| formula | space group | case | functional | remark | result |
|---|---|---|---|---|---|
| β-Ti₃Au | - | silver substituting for gold (AgAu), 25% Ag | LDA | - | density of states within about 0.4 eV of the Fermi level 1.179 states/eV per atom |
| Y₂Re₄SiGeC₂ | Amm2 | - | GGA-PBEsol | - | density of states within about 0.4 eV of the Fermi level 0.510 states/eV per atom |
| Ta₂NbN₃ | P3 | antimony substituting for niobium (SbNb) (3-fold site), 1 in 6 | GGA-PBEsol | - | density of states within about 0.4 eV of the Fermi level 0.127 states/eV per atom |
| TaNbSn4Se12 | - | sheet | GGA-PBEsol | - | density of states within about 0.4 eV of the Fermi level 0.286 states/eV per atom; energy of mixing from NbSn2Se6 and TaSn2Se6 as such sheets -0.626 meV/atom |
| CuZnS₂ | P4̄m2 | neutral vacancy on the zinc sublattice (VZn), 32-atom cell | GGA-PBEsol | - | density of states within about 0.4 eV of the Fermi level 0.625 states/eV per atom |
| TaMoS₄ | P6̄m2 | chlorine substituting for sulfur (ClS) (next to 3 Ta), 1 in 16 | PBE+D3(BJ) | - | density of states within about 0.4 eV of the Fermi level 0.247 states/eV per atom |
| LiMg₂Pt | R3̄m | under +2% of biaxial strain in the (111) plane | GGA-PBEsol | - | density of states within about 0.4 eV of the Fermi level 0.357 states/eV per atom |
| rock-salt hafnium mononitride | Fm3̄m | carbon substituting for nitrogen (CN), 1 in 16 | optB88-vdW | - | density of states within about 0.4 eV of the Fermi level 0.294 states/eV per atom |
| TaWTe4 | P-6m2 | Sb substituting for Te (next to 3 Ta), 6.25% Sb | revPBE | doubtful: the average over energy may be far from the value at the Fermi level itself, and can even change the other way | density of states within about 0.4 eV of the Fermi level 0.468 states/eV per atom |
| 1T-titanium(IV) sulfide | - | neutral sulfur on the titanium site (STi), 27-atom cell | r2SCAN+D3(BJ) | doubtful: the average over energy may be far from the value at the Fermi level itself, and can even change the other way | density of states within about 0.4 eV of the Fermi level 0.097 states/eV per atom |
| HfZr5CN5 | Cm | - | WC | - | density of states within about 0.4 eV of the Fermi level 0.292 states/eV per atom |
| Ta2Mo2SSe7 | P3m1 | - | PBE+D3(BJ) | - | density of states within about 0.4 eV of the Fermi level 0.370 states/eV per atom |
| MoP (molybdenum monophosphide) | P6₃/mmc | neutral phosphorus on the molybdenum site (PMo) (site 2 of 2), 32-atom cell | GGA-PBEsol | - | density of states within about 0.4 eV of the Fermi level 0.426 states/eV per atom |
| orthorhombic TiNiSi | Pnma | - | GGA-PBEsol | - | density of states within about 0.4 eV of the Fermi level 0.556 states/eV per atom |
| Zr4Nb2C3N3 | P-3m1 | P substituting for C (next to 6 Zr), 16.7% P | TPSS | - | density of states within about 0.4 eV of the Fermi level 0.317 states/eV per atom |
| NiPtCd2Al8 | P2/m | neutral Al vacancy (next to 3 Cd and 1 Pt), 24-atom cell | GGA-PBEsol | - | density of states within about 0.4 eV of the Fermi level 0.370 states/eV per atom |
| PtPdTe₂S₂ | Pm | chlorine substituting for sulfur (ClS) (next to 2 Pd and 1 Pt), 1 in 8 | rev-vdW-DF2 | - | density of states within about 0.4 eV of the Fermi level 0.397 states/eV per atom |
| Ti₅Ge₃ | P6₃/mcm | - | GGA-PBEsol | - | density of states within about 0.4 eV of the Fermi level 0.730 states/eV per atom |
| alpha-titanium | - | - | r²SCAN | - | density of states within about 0.4 eV of the Fermi level 1.077 states/eV per atom |
| Li₅In₄ | P3̄m1 | aluminum substituting for indium (AlIn) (next to 3 In and 11 Li), 1 in 16 | GGA-PBEsol | - | density of states within about 0.4 eV of the Fermi level 0.175 states/eV per atom |
| MoSi₂C₃ | P3m1 | nitrogen substituting for carbon (NC) (site 1 of 6), 1 in 24 | GGA-PBE | - | density of states within about 0.4 eV of the Fermi level 0.366 states/eV per atom |
| CuZr₂Sb₃ | P4̄m2 | neutral vacancy on the zirconium sublattice (VZr), 24-atom cell | GGA-PBE | - | density of states within about 0.4 eV of the Fermi level 0.543 states/eV per atom |
| FeSe₂ (iron diselenide) | Pa3̄ | - | GGA-PBE | doubtful | density of states within about 0.4 eV of the Fermi level 0.175 states/eV per atom |
| GeSi3C3Sn | P3m1 | - | GGA-PBE | - | density of states within about 0.4 eV of the Fermi level 0.137 states/eV per atom |